First-principles data

Q: What does r²SCAN give for EuGeSbO$_{6}$ (P312)?
A: The mass per unit volume is 6.50 g/cc, the E$_{compound}$ − E$_{competing}$ phases is -5 meV atom⁻¹ and the E$_{coh}$ is 5.01 eV/atom.

Q: What does r²SCAN give for PtIrV$_{4}$B$_{4}$ (Pmmm) (non-spin-polarized)?
A: The mass per unit volume is 10.32 g/cc, the E$_{coh}$ is 6.36 eV/atom and the DOS(E$_{F}$) is 0.704 per eV per atom.

Task: estimate the rev-vdW-DF2 result for CuZr6N3 (R-3m) (no spin).
Answer: mass per unit volume 6.84 g/cc and DOS(E$_{F}$) 0.81 per eV per atom

Task: estimate the r²SCAN+U+rVV10 result for TiMnI$_{2}$Cl$_{2}$ (P$\bar{3}$m1).
Answer: mass per unit volume 4.18 g/cc and E$_{compound}$ − E$_{competing}$ phases 86 meV atom⁻¹